Simulation summary

Q: What does r²SCAN+rVV10 give for the band of the C-C stretch of CH bonded to two C (mixed with the bend of CH bonded to two C; the 2nd highest in wavenumber of 4 such; one mode per cell) at the reacting site after the step O-H* + SiPh(OMe)3 → O-SiPh(OMe)2* + MeOH on amorphous SiO2 with 4.1 OH/nm² (1.5 nm² surface cell) (remark: not checked against measurements; one small patch, and a learned potential made the glass; the product may have lower forms)?
A: The IR intensity per cell with the field normal to the surface is 0.1 km/mol.

Task: estimate the GGA-PBEsol result for the band of the Si-H stretch of SiH bonded to three Si (the lower in wavenumber of 2 such; 2 modes per cell) at the reacting site after the step Si-H* + Hf(NEtMe)4 → Si-Hf(NEtMe)3* + HNEtMe on Si(111) with 100% of its topmost atoms present as Si–H (one H each) (1.2 nm² surface cell) (remark: not checked against measurements; the product may have lower forms).
Answer: IR intensity per cell with the field normal to the surface 17 km/mol

Q: What does rev-vdW-DF2 give for the band of the antisymmetric deformation of CH3 bonded to Si (4 modes per cell) at the reacting site after the step N-H* + SiMe2(NMe2)2 → N-SiMe2(NMe2)* + HNMe2 on β-Si3N4(0001) surface terminated with 6.0 NH2 and 6.0 NH per nm² (1.5 nm² surface cell) (remark: not checked against measurements; the product may have lower forms)?
A: The IR intensity per cell with the field normal to the surface is 2.5 km/mol.

Task: estimate the GGA-PBEsol result for the band of the O-H stretch of OH bonded to two Al (the higher in wavenumber of 2 such; 2 modes per cell) at the reacting site before the step O-H* + Hf(OMe)4 → O-Hf(OMe)3* + MeOH on hydroxylated α-Al2O3(0001), with 15.3 bridging OH per nm² (1.4 nm² cell) (remark: not checked against measurements).
Answer: IR intensity per cell with the field normal to the surface 24 km/mol